Computed values

[optPBE-vdW] Sr2PdZn5 in P21/m, Cu substituting for Zn (3-fold site), 1 in 20: density of states within about 0.4 eV of the Fermi level = 0.469 states/eV per atom
[r²SCAN] γ-SrRh₂As₂: density of states within about 0.4 eV of the Fermi level = 0.671 states/eV per atom
[PBEsol+D3(BJ)] In₄SeS in C2/m: density of states within about 0.4 eV of the Fermi level = 0.290 states/eV per atom
[PBEsol] Zr₂Pt₁₂CuAg in I4/mmm: density of states within about 0.4 eV of the Fermi level = 0.790 states/eV per atom, energy of mixing from ZrPt6Cu and ZrPt6Ag in the P4/mmm structure = 4.154 meV/atom
[SG4] Y₄Ni₆TlInGe₈ in I4̄2m: density of states within about 0.4 eV of the Fermi level = 0.386 states/eV per atom
[r²SCAN] Ba₄Au₃Al in Pmm2, Al_Au⁰ (site 2 of 3), supercell size: 32 atoms: density of states within about 0.4 eV of the Fermi level = 0.790 states/eV per atom
[PBEsol] Hf₂GaAl₃ in R3̄m, Al_Ga⁰, supercell size: 24 atoms: density of states within about 0.4 eV of the Fermi level = 0.368 states/eV per atom
[r²SCAN+D3(BJ)-ATM+SOC] Y₈Ru in P6̄2m, V_Y⁰ (13-fold site), supercell size: 27 atoms: density of states within about 0.4 eV of the Fermi level = 1.271 states/eV per atom